Computed values

Task: estimate the r2SCAN result for an O atom (bonded to 1 In and 2 Zn; 3.10 Å from the defect) at interstitial H (charge +1; as a hydroxyl; nearest metals In at 2.6 Å, In at 2.7 Å, Zn at 3.0 Å, Zn at 3.6 Å and Zn at 3.8 Å) in amorphous InGaZnO4 of low density (4.75 g/cm³) (remark: not checked against measurements; a learned potential made the glass; without the cell's charged background, about 0.2 eV higher per unit of positive charge; with the core hole its sign may differ).
Answer: O 1s binding energy shift in the initial-state approximation, relative to the O mean in the pristine film -0.46 eV and initial-state O 1s core-level shift (CLS) from the same atom's binding energy in the pristine structure 0.13 eV